DFT results

| formula | case | method | remark | quadrupole coupling C_Q of ¹⁷O [MHz] |
|---|---|---|---|---|
| glassy InGaZnO4 | O atom (bonded to 2 In, 1 Ga and 1 Zn; 3.21 Å from the defect) at an O vacancy (charge 0; the missing O was bonded to 1 In, 1 Ga and 1 Zn; nearest metals In at 1.8 Å, Zn at 1.9 Å, Ga at 2.3 Å, In at 2.9 Å and In at 3.5 Å) | LAK on r2SCAN geometries | such values missed their lab check; a learned potential made the glass | -2.55 |